With SevenNet-l3i5 (machine-learned potential), we obtain for the point defect V_{B}^{0} in AlBN2 [Cm] (32-atom cell, from the pure elements) (remark: doubtful: it includes the strain energy of another functional's geometry) a defect formation energy of 6.36 eV.
Calculations on the point defect Ta_{Sc}^{0} in scandium tantalate [Pc] (24-atom cell, from the pure elements) with DFT (PBEsol) yield a defect formation energy of 3.75 eV.
With DFT (r2SCAN), we obtain for the point defect V_{Te}^{0} (site 1 of 3) in GeSc2SeTe3 [Imm2] (35-atom cell, from the pure elements) (remark: doubtful: it includes the strain energy of another functional's geometry) a defect formation energy of 2.09 eV.
Calculations on a neutral Cs vacancy in Cs3Y3N2 [P-62m] (24-atom cell, from the pure elements) with SevenNet-l3i5 (machine-learned potential) yield a defect formation energy of -0.54 eV.
Calculations on the point defect V_{As}^{0} (site 2 of 7) in indium aluminum arsenide In5Al2As7 [Cm] (42-atom cell, from the pure elements) with DFT (PBE) (remark: doubtful) yield a defect formation energy of 2.15 eV.
Calculations on a neutral C interstitial in LaY [R3m] (24-atom cell, Y-rich) with PET-OMAD-S (machine-learned potential) yield a defect formation energy of -1.00 eV.
Calculations on a neutral Pt vacancy in PtTe [R-3m] (28-atom cell, Pt-rich) with DFT (PBEsol) (remark: doubtful) yield a defect formation energy of 1.90 eV.
Calculations on the point defect V_{W}^{0} in tungsten molybdenum telluride WMoTe4 [P-6m2] (24-atom cell, from the pure elements) with rev-vdW-DF2 yield a defect formation energy of 2.36 eV.